Relaxed structures from a DFT study of interstitial C near the interface of nitrided SiO2 on the polar faces of 4H-SiC

They can include metastable forms and reference structures, such as a clean host or a free molecule. Learned potentials proposed many of the starting structures, and made any amorphous part.

A periodic cell (C167H6N26O124Si244, charge +1, net moment 1 μB), relaxed in HSE06:
567
Lattice="10.6704 11.089 0 -11.524 11.089 0 -0.4669 -0.38 26.8402" pbc="T T T"
C -3.537 11.784 0.562
C 7.566 11.792 0.57
C 3.347 7.295 0.732
C 0.217 7.94 0.682
C 1.605 13.148 0.73
C -9.483 13.157 0.716
C 2.851 18.374 0.699
C -0.25 19.032 0.678
C -0.962 2.94 0.827
C -4.762 6.513 0.761
C -1.398 14.025 0.828
C 1.229 5.065 0.885
N -2.72 8.785 0.907
N 8.378 8.798 0.935
N -5.691 9.564 0.889
N 5.413 9.574 0.926
N -0.55 10.97 0.92
N 10.55 10.975 0.924
N -6.513 12.467 0.945
C 0.782 16.148 0.883
C -5.191 17.66 0.927
N -1.843 5.825 1.029
N -8.646 10.25 0.959
N 2.458 10.252 0.963
N 4.582 12.469 0.957
N -4.425 14.704 1.006
N 6.671 14.698 1
N -7.315 15.383 0.992
N 3.766 15.374 0.998
N -2.299 16.927 1.042
Si -6.074 7.85 1.295
Si 2.002 8.553 1.339
Si -1.048 9.285 1.309
Si -3.993 10.002 1.277
Si 7.111 10.029 1.305
Si -1.795 12.218 1.334
Si 9.308 12.228 1.338
Si 1.562 19.638 1.333
Si -1.465 20.391 1.331
Si 0.774 3.336 1.443
Si -3.051 7.075 1.418
Si 5.01 7.924 1.435
Si -6.955 10.754 1.383
Si 4.134 10.777 1.405
Si -9.938 11.418 1.377
Si 1.151 11.415 1.383
Si -4.839 12.981 1.374
Si 6.258 12.997 1.381
Si -7.759 13.674 1.383
Si 3.332 13.682 1.389
Si 0.339 14.419 1.445
Si 2.517 16.605 1.447
Si -2.319 4.138 1.457
Si 2.953 5.523 1.458
Si -0.156 6.251 1.485
Si -2.743 15.222 1.47
Si -5.685 15.828 1.499
Si 5.415 15.868 1.459
Si -0.585 17.341 1.485
Si -3.42 18.215 1.501
C -6.107 7.773 3.208
C 2 8.496 3.238
C -0.968 9.236 3.218
C -3.967 10.029 3.199
C 7.133 10.037 3.221
C -1.84 12.221 3.231
C 9.26 12.226 3.235
C 1.56 19.587 3.232
C -1.395 20.334 3.234
C 0.752 3.337 3.307
C -2.263 4.091 3.318
C 2.889 5.569 3.317
C -0.116 6.29 3.332
C -3.12 7.057 3.29
C 4.993 7.796 3.289
C -6.954 10.735 3.264
C 4.141 10.74 3.283
C -9.941 11.475 3.262
C 1.153 11.468 3.267
C -4.811 12.947 3.259
C 6.286 12.948 3.265
C -7.807 13.686 3.272
C 3.286 13.683 3.279
C 0.321 14.423 3.308
C -2.69 15.18 3.326
C -5.666 15.925 3.339
C 5.429 15.919 3.32
C 2.454 16.654 3.31
C -0.547 17.38 3.333
C -3.54 18.157 3.336
Si 0.304 1.61 3.901
Si 2.456 3.832 3.931
Si -0.548 4.564 3.937
Si -3.541 5.331 3.937
Si 4.58 6.068 3.949
Si 1.591 6.791 3.926
Si -1.409 7.539 3.916
Si -4.401 8.297 3.871
Si 6.706 8.318 3.92
Si -7.389 9.006 3.871
Si 3.697 9.024 3.913
Si 0.722 9.738 3.884
Si -2.258 10.484 3.858
Si 8.844 10.496 3.874
Si -5.246 11.227 3.893
Si 5.849 11.239 3.909
Si -8.234 11.961 3.905
Si 2.858 11.967 3.915
Si -0.126 12.694 3.901
Si -3.114 13.439 3.91
Si 7.982 13.446 3.91
Si -6.096 14.173 3.923
Si 5 14.183 3.917
Si 2.027 14.921 3.929
Si -0.971 15.651 3.942
Si 4.156 17.154 3.919
Si 1.167 17.879 3.92
Si -1.818 18.636 3.942
Si 0.301 20.834 3.888
Si -3.96 16.417 3.958
C 0.302 1.611 5.787
C 2.45 3.838 5.808
C -0.547 4.572 5.811
C -3.54 5.327 5.812
C 4.582 6.066 5.82
C 1.589 6.795 5.81
C -1.41 7.539 5.799
C -4.403 8.284 5.775
C 6.699 8.29 5.807
C -7.387 9.005 5.776
C 3.706 9.012 5.804
C 0.728 9.736 5.779
C -2.26 10.48 5.76
C 8.838 10.484 5.772
C -5.247 11.228 5.788
C 5.849 11.23 5.802
C -8.232 11.966 5.794
C 2.863 11.966 5.802
C -0.126 12.697 5.787
C -3.111 13.441 5.795
C 7.986 13.442 5.797
C -6.09 14.185 5.802
C 5.006 14.185 5.801
C 2.021 14.926 5.807
C -0.973 15.661 5.814
C -3.965 16.417 5.825
C 4.154 17.154 5.801
C 1.162 17.883 5.806
C -1.832 18.63 5.815
C 0.303 20.829 5.78
Si 0.737 3.338 6.417
Si -2.263 4.087 6.415
Si 2.874 5.566 6.43
Si -0.129 6.307 6.418
Si -3.119 7.052 6.423
Si -6.103 7.786 6.421
Si 4.993 7.79 6.442
Si 2.004 8.516 6.44
Si -0.98 9.258 6.417
Si -3.967 9.998 6.41
Si 7.132 10.008 6.43
Si -6.955 10.73 6.416
Si 4.14 10.737 6.433
Si -9.941 11.463 6.405
Si 1.154 11.46 6.407
Si -1.832 12.197 6.4
Si 9.266 12.204 6.405
Si -4.815 12.948 6.425
Si 6.281 12.954 6.43
Si -7.796 13.691 6.421
Si 3.302 13.693 6.422
Si 0.312 14.424 6.417
Si -2.687 15.173 6.419
Si -5.67 15.913 6.44
Si 5.426 15.915 6.429
Si 2.451 16.654 6.421
Si -0.55 17.394 6.423
Si -3.54 18.143 6.442
Si 1.583 19.605 6.428
Si -1.402 20.353 6.426
C -1.406 1.107 8.279
C 0.737 3.34 8.294
C -2.269 4.092 8.283
C -5.248 4.824 8.313
C 2.878 5.565 8.302
C -0.133 6.312 8.29
C -3.115 7.047 8.312
C -6.104 7.779 8.308
C 4.993 7.781 8.324
C -9.091 8.513 8.321
C 2.005 8.513 8.331
C -0.977 9.262 8.307
C -3.969 9.996 8.3
C 7.129 9.999 8.315
C -6.957 10.728 8.308
C 4.14 10.731 8.323
C -9.939 11.456 8.28
C 1.158 11.454 8.283
C -1.833 12.193 8.275
C -4.816 12.953 8.309
C 6.281 12.955 8.315
C -7.79 13.695 8.293
C 3.308 13.695 8.295
C 0.311 14.426 8.294
C -2.694 15.179 8.285
C -5.674 15.912 8.32
C 2.453 16.653 8.296
C -0.558 17.4 8.293
C -3.54 18.136 8.325
C -1.403 20.353 8.313
Si -1.004 2.841 8.869
Si -3.965 3.596 8.94
Si 1.163 5.099 8.893
Si -1.829 5.807 8.935
Si -4.824 6.549 8.944
Si -2.684 8.774 8.938
Si -5.675 9.496 8.943
Si -11.639 10.987 8.939
Si -0.542 10.984 8.937
Si -3.535 11.718 8.933
Si 7.562 11.723 8.943
Si -6.526 12.456 8.938
Si 4.572 12.459 8.947
Si -9.488 13.169 8.888
Si 1.61 13.168 8.89
Si -1.429 13.926 8.868
Si -4.39 14.682 8.94
Si 0.74 16.186 8.892
Si -2.253 16.894 8.94
Si -3.109 19.865 8.949
Si -7.807 7.281 8.956
Si 3.287 7.282 8.966
Si 0.291 8.023 8.957
Si 5.421 9.499 8.958
Si -8.666 10.237 8.953
Si 2.43 10.238 8.962
Si -7.379 15.418 8.953
Si 3.719 15.418 8.95
Si -5.25 17.638 8.954
Si -0.133 19.113 8.955
C -1.012 2.837 10.715
C -9.478 13.158 10.744
C 1.621 13.156 10.746
C -1.438 13.924 10.712
C 0.741 16.198 10.748
C -3.957 3.6 10.831
C 1.165 5.111 10.75
C -1.825 5.802 10.833
C -4.821 6.546 10.836
C -2.681 8.781 10.828
C -5.681 9.484 10.839
C -11.633 10.994 10.839
C -0.534 10.993 10.838
C -3.534 11.723 10.826
C 7.563 11.725 10.835
C -6.531 12.456 10.827
C 4.567 12.457 10.837
C -4.384 14.688 10.828
C -2.25 16.891 10.835
C -5.248 17.636 10.844
C -3.108 19.871 10.837
C -7.816 7.271 10.858
C 3.28 7.272 10.866
C 0.279 8.019 10.861
C 5.415 9.486 10.852
C -8.674 10.231 10.858
C 2.424 10.231 10.868
C -7.376 15.42 10.855
C 3.722 15.419 10.854
C -0.147 19.108 10.858
Si 0.732 3.337 11.141
Si 0.307 14.424 11.14
Si -1.387 1.147 11.439
Si -2.231 4.066 11.439
Si -3.106 7.05 11.432
Si -3.976 10 11.447
Si -1.814 12.234 11.434
Si -4.823 12.963 11.433
Si 6.274 12.966 11.443
Si -2.656 15.153 11.436
Si -3.532 18.138 11.438
Si -5.231 4.824 11.477
Si 2.844 5.542 11.49
Si -0.122 6.278 11.49
Si -6.11 7.752 11.488
Si 4.986 7.753 11.498
Si -9.111 8.497 11.48
Si 1.984 8.497 11.487
Si -0.98 9.283 11.474
Si 7.12 10.002 11.458
Si -6.956 10.726 11.45
Si 4.14 10.729 11.465
Si -9.935 11.485 11.498
Si 1.163 11.486 11.504
Si -7.819 13.691 11.455
Si 3.279 13.692 11.462
Si -5.657 15.912 11.478
Si 2.42 16.631 11.486
Si -0.546 17.366 11.487
Si -1.405 20.372 11.477
C 0.733 3.33 12.863
C 0.308 14.418 12.862
C -1.37 1.173 13.335
C -3.098 7.061 13.293
C -3.985 10.009 13.329
C 7.109 10.011 13.341
C -6.959 10.711 13.334
C -1.796 12.262 13.33
C -4.839 12.974 13.298
C 6.257 12.977 13.309
C -3.524 18.148 13.299
C -2.194 4.052 13.356
C -5.192 4.833 13.388
C 2.822 5.503 13.423
C -0.13 6.254 13.44
C -6.128 7.722 13.406
C 4.968 7.722 13.416
C -9.129 8.486 13.361
C 1.966 8.487 13.369
C -0.986 9.316 13.38
C 4.136 10.714 13.351
C -7.837 13.703 13.357
C 3.261 13.704 13.367
C -2.619 15.139 13.35
C -5.617 15.921 13.389
C 2.398 16.591 13.417
C -0.554 17.341 13.434
C -1.412 20.403 13.384
C -9.935 11.506 13.479
C 1.164 11.509 13.488
Si 0.359 1.842 13.886
Si -2.691 2.36 13.925
Si 2.21 3.736 13.877
Si -0.373 4.384 13.894
Si -3.435 5.335 13.917
Si -7.412 8.984 13.915
Si 3.681 8.984 13.927
Si -2.296 10.557 13.939
Si 8.802 10.557 13.945
Si -5.266 11.248 13.925
Si 5.827 11.253 13.943
Si -0.069 12.932 13.886
Si -3.118 13.447 13.917
Si 1.784 14.827 13.877
Si -0.799 15.472 13.889
Si -3.857 16.42 13.918
Si -6.547 5.962 14.048
Si 4.549 5.959 14.049
Si -1.422 7.587 13.952
Si -4.398 8.266 13.96
Si 6.7 8.265 13.968
Si -8.192 11.976 13.978
Si 2.907 11.981 14.001
Si -6.102 14.214 13.975
Si 4.994 14.22 13.988
Si -1.844 18.671 13.951
Si 1.565 6.736 14.076
Si -10.378 9.743 14.06
Si 0.715 9.747 14.063
Si 1.142 17.824 14.066
C 0.737 3.3 15.176
C 0.308 14.391 15.174
H -4.387 8.265 15.439
H 6.716 8.26 15.448
O -3.152 5.467 15.529
O -7.607 8.945 15.536
O 3.479 8.944 15.547
O -3.557 16.538 15.529
O -2.709 2.193 15.563
O -2.55 10.743 15.574
O 8.546 10.743 15.578
O -7.891 12.05 15.597
O 3.212 12.065 15.623
O -3.141 13.28 15.555
O 4.54 5.661 15.685
N -1.601 7.79 15.663
N -5.222 11.492 15.664
N 5.871 11.506 15.684
N -6.15 14.182 15.734
N 4.946 14.198 15.748
O 4.116 16.762 15.687
N -2.008 18.86 15.663
N 0.729 9.434 15.808
N 1.215 17.886 15.838
N 0.316 20.514 15.804
N 1.626 6.803 15.853
Si -3.609 11.846 16.181
Si 7.491 11.847 16.187
Si -6.472 12.537 16.25
H 0.723 3.271 16.264
Si -8.958 8.437 16.271
Si 2.122 8.445 16.28
Si 4.627 12.561 16.285
H 0.292 14.363 16.262
Si -2.12 6.333 16.422
Si -2.525 17.405 16.422
O -0.749 5.455 16.675
Si -0.627 8.789 16.69
Si -6.519 15.568 16.716
Si 4.583 15.589 16.729
O -1.153 16.532 16.692
Si -1.029 19.852 16.687
Si 0.596 6.266 17.156
Si 0.206 17.337 17.151
O -4.982 5.192 17.704
O -2.879 6.774 17.748
O 0.019 7.69 17.709
O -5.42 16.26 17.698
O -3.311 17.857 17.731
O -0.374 18.759 17.706
O -8.497 8.426 17.797
O 2.578 8.446 17.808
O -1.316 9.709 17.829
O -3.63 11.97 17.761
O 7.479 11.953 17.767
O -7.61 14.987 17.81
O 3.503 15.02 17.84
O -1.735 20.76 17.82
O -6.651 12.551 17.855
O 4.474 12.605 17.901
Si -4.233 6.365 18.515
Si -4.653 17.426 18.504
O 1.128 5.667 18.589
O 0.799 16.732 18.558
O -5.143 7.695 18.682
O 5.963 7.66 18.72
Si -7.551 13.621 18.689
O 0.24 0.651 18.836
O -0.142 11.757 18.839
Si 3.574 13.674 18.751
O -9.04 13.056 18.928
O 2.09 13.083 18.968
Si -1.086 10.49 19.219
Si -1.526 21.537 19.213
Si -8.638 8.846 19.332
Si 2.458 8.862 19.345
O 6 10.331 19.308
O -5.071 10.35 19.32
Si 7.182 11.447 19.261
Si -3.909 11.484 19.265
O -9.067 10.404 19.353
O 2.078 10.43 19.386
Si -9.832 11.816 19.551
Si 1.3 11.837 19.576
Si 5.522 8.833 19.745
Si -5.573 8.852 19.731
O 8.544 10.773 19.758
O -2.526 10.861 19.773
O -3.687 5.835 19.934
O -4.076 16.865 19.9
Si 0.637 6.408 19.984
O -7.163 8.794 19.974
O 3.933 8.752 19.988
O -1.344 17.177 19.964
Si 0.284 17.427 19.971
O -0.998 6.24 20.098
O 1.403 7.856 20.064
O -4.121 12.823 20.144
O 6.993 12.782 20.145
O -6.864 13.766 20.13
O 1.008 18.898 20.059
O 4.199 13.862 20.221
O -0.389 9.837 20.57
O -0.819 20.896 20.565
Si -2.317 5.51 20.727
Si -2.685 16.598 20.677
O -2.189 3.881 20.786
O -2.688 14.992 20.972
O -4.897 8.461 21.138
O 6.207 8.488 21.165
O -10.116 11.949 21.154
O 1 11.963 21.178
Si -3.176 2.704 21.313
O 1.134 5.694 21.353
Si -3.686 13.778 21.386
O 0.728 16.746 21.382
Si -6.474 13.51 21.66
Si 4.703 13.692 21.74
Si -10.898 10.679 21.822
Si 0.202 10.698 21.834
O -5.112 14.356 21.947
O 6.123 14.459 21.882
O 7.588 10.496 22.142
O -6.09 12.004 22.127
O -2.765 17.419 22.063
O -2.539 6.037 22.231
O -3.479 10.393 22.17
O 5.007 12.158 22.191
O -2.422 1.881 22.494
Si -4.468 9.17 22.502
Si 6.634 9.261 22.498
O -2.942 12.908 22.534
O -7.796 13.857 22.519
O 3.564 14.205 22.749
O -0.575 0.059 22.772
O -9.845 9.922 22.796
O 1.241 9.918 22.811
O -1.002 11.179 22.773
Si 1.187 5.713 22.953
Si -2.564 11.407 23.012
Si 8.548 11.461 22.998
Si 0.838 16.843 22.985
O -5.082 16.909 23.12
O -5.734 9.737 23.325
O 5.361 9.821 23.309
Si -3.702 17.777 23.291
O 1.648 4.224 23.353
O -3.708 8.111 23.403
O 7.444 8.234 23.417
Si -3.371 6.553 23.492
O 2.264 6.78 23.503
O 1.392 15.431 23.507
O 1.883 17.978 23.455
Si -6.225 11.245 23.554
Si 4.862 11.329 23.569
Si 3.011 3.492 23.748
O -4.726 5.691 23.684
O -0.166 6.082 23.732
O -0.543 17.166 23.758
O -7.777 11.241 23.919
O 3.304 11.269 23.901
Si 2.744 14.737 24.021
O 4.126 4.616 24.116
Si 5.215 5.753 24.117
Si -9.076 10.335 24.165
Si 2.036 10.328 24.166
O 4.593 7.212 24.357
O -2.896 11.083 24.582
O 8.184 11.129 24.56
O -6.549 7.298 24.702
Si 3.018 7.459 24.738
O -2.971 17.474 24.688
Si -5.831 5.85 24.839
O -2.489 6.494 24.831
Si -8.145 7.494 24.797
O -5.372 11.936 24.769
O 5.703 11.969 24.818
O 3.739 15.76 24.78
O -8.598 9.017 24.939
O 2.582 8.986 24.881
O -8.921 13.641 24.998
Si -0.996 6.031 25.116
O -10.015 11.222 25.129
O 2.205 13.608 25.051
Si -1.455 17.102 25.088
O -0.069 2.143 25.232
O 1.102 11.19 25.159
O -0.482 13.228 25.24
O -2.832 2.372 25.384
O -3.254 13.434 25.377
O -1.104 4.458 25.509
Si -3.921 11.931 25.52
Si 7.172 11.961 25.53
O -1.567 15.539 25.514
O -5.546 16.384 25.584
Si 1.417 1.651 25.677
Si 1.003 12.722 25.692
Si -1.366 2.903 25.852
Si -1.792 13.973 25.851
O -0.266 7.117 26.127
O 2.074 17.781 26.143
O -0.846 18.231 26.123
O -5.011 5.857 26.223
O 2.821 6.684 26.153
C -5.518 17.311 26.407
H 0.8 4.687 26.637
H 0.357 15.777 26.634
